Computed values

Formula & Space group & Method & Result \\
\hline
SrScMgPt$_2$ & I$\bar{4}$m2, tetragonal & r2SCAN & states at the Fermi level per eV per atom of its element (Sr 4d) 0.32; states at the Fermi level per eV per atom of its element (Sc 3d) 0.69; states at the Fermi level per eV per atom of its element (Pt 5d) 0.10 \\
La$_2$Pd$_4$CuP$_3$ & P$\bar{4}$m2, tetragonal & r2SCAN & states at the Fermi level per eV per atom of its element (La 5d) 0.41; states at the Fermi level per eV per atom of its element (La 4f) 0.083; states at the Fermi level per eV per atom of its element (Pd 4d) 0.26; states at the Fermi level per eV per atom of its element (Cu 3d) 0.090; states at the Fermi level per eV per atom of its element (P 3p) 0.35 \\
AgF & Pmmn & r2SCAN & states at the Fermi level per eV per atom of its element (Ag 4d) 0.081; states at the Fermi level per eV per atom of its element (F 2p) 0.040 \\
TiTa$_2$Ru & I4/mmm, tetragonal & r2SCAN & states at the Fermi level per eV per atom of its element (Ti 3d) 0.65; states at the Fermi level per eV per atom of its element (Ta 5d) 0.57; states at the Fermi level per eV per atom of its element (Ru 4d) 0.26 \\
SrCo2P2N & I4/mmm & r2SCAN & states at the Fermi level per eV per atom of its element (Sr 4d) 0.15; states at the Fermi level per eV per atom of its element (Co 3d) 0.59; states at the Fermi level per eV per atom of its element (P 3p) 0.18; states at the Fermi level per eV per atom of its element (N 2p) 0.12 \\
CaNi$_2$Ga$_3$ & Cmcm, orthorhombic & r2SCAN & states at the Fermi level per eV per atom of its element (Ca 3d) 0.41; states at the Fermi level per eV per atom of its element (Ni 3d) 0.57; states at the Fermi level per eV per atom of its element (Ga 4s) 0.037; states at the Fermi level per eV per atom of its element (Ga 4p) 0.36 \\
Hf$_3$NbAl$_2$C$_2$ & P3m1, trigonal & r2SCAN & states at the Fermi level per eV per atom of its element (Hf 5d) 0.43; states at the Fermi level per eV per atom of its element (Nb 4d) 0.63; states at the Fermi level per eV per atom of its element (Al 3p) 0.14; states at the Fermi level per eV per atom of its element (C 2p) 0.037 \\
Ca$_2$PtGa$_3$ & Cm, monoclinic & r2SCAN & states at the Fermi level per eV per atom of its element (Ca 3d) 0.27; states at the Fermi level per eV per atom of its element (Pt 5d) 0.19; states at the Fermi level per eV per atom of its element (Ga 4s) 0.036; states at the Fermi level per eV per atom of its element (Ga 4p) 0.29 \\
RbCd4As2P & R-3m & r2SCAN+rVV10 & states at the Fermi level per eV per atom of its element (Cd 4d) 0.002; states at the Fermi level per eV per atom of its element (As 4s) 0.00; states at the Fermi level per eV per atom of its element (As 4p) 0.072; states at the Fermi level per eV per atom of its element (P 3p) 0.019 \\
Y2Pd3CuSi4 & P-4m2 & r2SCAN & states at the Fermi level per eV per atom of its element (Y 4d) 0.51; states at the Fermi level per eV per atom of its element (Pd 4d) 0.16; states at the Fermi level per eV per atom of its element (Cu 3d) 0.12; states at the Fermi level per eV per atom of its element (Si 3p) 0.29 \\
Tl$_2$Sn$_3$Se$_6$ & C2/m, monoclinic & r2SCAN+rVV10 & states at the Fermi level per eV per atom of its element (Tl 6s) 0.070; states at the Fermi level per eV per atom of its element (Tl 6p) 0.30; states at the Fermi level per eV per atom of its element (Sn 5s) 0.55; states at the Fermi level per eV per atom of its element (Sn 5p) 0.033; states at the Fermi level per eV per atom of its element (Se 4p) 0.52 \\
La$_2$Ru$_{12}$As$_7$ & P$\bar{6}$, hexagonal & r2SCAN & states at the Fermi level per eV per atom of its element (La 5d) 0.31; states at the Fermi level per eV per atom of its element (La 4f) 0.067; states at the Fermi level per eV per atom of its element (Ru 4d) 0.59; states at the Fermi level per eV per atom of its element (As 4s) 0.026; states at the Fermi level per eV per atom of its element (As 4p) 0.12 \\
Ca$_2$Pd$_2$Al$_3$ & C2/m, monoclinic & r2SCAN & states at the Fermi level per eV per atom of its element (Ca 3d) 0.31; states at the Fermi level per eV per atom of its element (Pd 4d) 0.12; states at the Fermi level per eV per atom of its element (Al 3p) 0.40 \\
Mo$_3$Zn$_3$C & Fd$\bar{3}$m, cubic & r2SCAN & states at the Fermi level per eV per atom of its element (Mo 4d) 0.22; states at the Fermi level per eV per atom of its element (Zn 3d) 0.005; states at the Fermi level per eV per atom of its element (C 2p) 0.028 \\
CaNi2GeN & Cmcm & r2SCAN & states at the Fermi level per eV per atom of its element (Ca 3d) 0.18; states at the Fermi level per eV per atom of its element (Ni 3d) 0.61; states at the Fermi level per eV per atom of its element (Ge 4s) 0.052; states at the Fermi level per eV per atom of its element (Ge 4p) 0.28; states at the Fermi level per eV per atom of its element (N 2p) 0.50 \\
NbFe$_2$Ru & F$\bar{4}$3m, cubic & r2SCAN & states at the Fermi level per eV per atom of its element (Nb 4d) 0.44; states at the Fermi level per eV per atom of its element (Fe 3d) 0.22; states at the Fermi level per eV per atom of its element (Ru 4d) 0.25 \\
Zr2Ni2As3 & C2/m & r2SCAN & states at the Fermi level per eV per atom of its element (Zr 4d) 0.46; states at the Fermi level per eV per atom of its element (Ni 3d) 0.63; states at the Fermi level per eV per atom of its element (As 4s) 0.015; states at the Fermi level per eV per atom of its element (As 4p) 0.26 \\
BaRh$_3$In$_2$ & P6/mmm, hexagonal & r2SCAN & states at the Fermi level per eV per atom of its element (Ba 5d) 0.22; states at the Fermi level per eV per atom of its element (Rh 4d) 0.66; states at the Fermi level per eV per atom of its element (In 5s) 0.048; states at the Fermi level per eV per atom of its element (In 5p) 0.28 \\
Ca$_4$MgB$_3$N$_6$ & Im$\bar{3}$m, cubic & r2SCAN & states at the Fermi level per eV per atom of its element (Ca 3d) 1.28; states at the Fermi level per eV per atom of its element (B 2p) 0.32; states at the Fermi level per eV per atom of its element (N 2p) 0.16 \\
La$_2$Pd$_3$AgSb$_4$ & P$\bar{4}$m2, tetragonal & r2SCAN & states at the Fermi level per eV per atom of its element (La 5d) 0.40; states at the Fermi level per eV per atom of its element (La 4f) 0.13; states at the Fermi level per eV per atom of its element (Pd 4d) 0.25; states at the Fermi level per eV per atom of its element (Ag 4d) 0.059; states at the Fermi level per eV per atom of its element (Sb 5s) 0.036; states at the Fermi level per eV per atom of its element (Sb 5p) 0.34 \\
Ti6Si2S & P-62m & r2SCAN & states at the Fermi level per eV per atom of its element (Ti 3d) 0.85; states at the Fermi level per eV per atom of its element (Si 3p) 0.13; states at the Fermi level per eV per atom of its element (S 3p) 0.051 \\
Ti$_5$Ge$_4$ & Pnma, orthorhombic & r2SCAN & states at the Fermi level per eV per atom of its element (Ti 3d) 0.83; states at the Fermi level per eV per atom of its element (Ge 4s) 0.006; states at the Fermi level per eV per atom of its element (Ge 4p) 0.073 \\
AuBiSb2 & C2/m & r2SCAN+rVV10 & states at the Fermi level per eV per atom of its element (Au 5d) 0.11; states at the Fermi level per eV per atom of its element (Bi 6s) 0.019; states at the Fermi level per eV per atom of its element (Bi 6p) 0.77; states at the Fermi level per eV per atom of its element (Sb 5s) 0.042; states at the Fermi level per eV per atom of its element (Sb 5p) 0.24 \\
Mn2FeIrP2 & Pmc21 & r2SCAN & states at the Fermi level per eV per atom of its element (Mn 3d) 0.56; states at the Fermi level per eV per atom of its element (Fe 3d) 1.02; states at the Fermi level per eV per atom of its element (Ir 5d) 0.45; states at the Fermi level per eV per atom of its element (P 3p) 0.24 \\
BaPd$_2$SnP & P4/nmm, tetragonal & r2SCAN & states at the Fermi level per eV per atom of its element (Ba 5d) 0.44; states at the Fermi level per eV per atom of its element (Pd 4d) 0.37; states at the Fermi level per eV per atom of its element (Sn 5s) 0.070; states at the Fermi level per eV per atom of its element (Sn 5p) 0.40; states at the Fermi level per eV per atom of its element (P 3p) 0.69 \\
Ti$_5$NbMn$_6$ & Immm, orthorhombic & r2SCAN & states at the Fermi level per eV per atom of its element (Ti 3d) 0.53; states at the Fermi level per eV per atom of its element (Nb 4d) 0.25; states at the Fermi level per eV per atom of its element (Mn 3d) 0.83 \\
CaLa$_2$Rh$_2$ & P4/mbm, tetragonal & r2SCAN & states at the Fermi level per eV per atom of its element (Ca 3d) 0.28; states at the Fermi level per eV per atom of its element (La 5d) 0.49; states at the Fermi level per eV per atom of its element (La 4f) 0.039; states at the Fermi level per eV per atom of its element (Rh 4d) 0.25 \\
ordered ScHf$_{0.5}$Zr$_{0.5}$N$_2$ & P2/m, monoclinic & r2SCAN & states at the Fermi level per eV per atom of its element (Sc 3d) 0.30; states at the Fermi level per eV per atom of its element (Hf 5d) 0.36; states at the Fermi level per eV per atom of its element (Zr 4d) 0.50; states at the Fermi level per eV per atom of its element (N 2p) 0.083 \\
V$_3$Mn$_2$Al$_2$ & R$\bar{3}$m, rhombohedral & r2SCAN & states at the Fermi level per eV per atom of its element (V 3d) 0.30; states at the Fermi level per eV per atom of its element (Mn 3d) 0.17; states at the Fermi level per eV per atom of its element (Al 3p) 0.052 \\
Sc$_2$GeP & R$\bar{3}$m, rhombohedral & r2SCAN & states at the Fermi level per eV per atom of its element (Sc 3d) 0.38; states at the Fermi level per eV per atom of its element (Ge 4s) 0.005; states at the Fermi level per eV per atom of its element (Ge 4p) 0.53; states at the Fermi level per eV per atom of its element (P 3p) 0.047 \\
CaCo$_6$Ga$_6$ & Immm, orthorhombic & r2SCAN & states at the Fermi level per eV per atom of its element (Ca 3d) 0.24; states at the Fermi level per eV per atom of its element (Co 3d) 0.56; states at the Fermi level per eV per atom of its element (Ga 4s) 0.029; states at the Fermi level per eV per atom of its element (Ga 4p) 0.24 \\
Pt2CuAu & R-3m & r2SCAN & states at the Fermi level per eV per atom of its element (Pt 5d) 0.58; states at the Fermi level per eV per atom of its element (Cu 3d) 0.17; states at the Fermi level per eV per atom of its element (Au 5d) 0.073 \\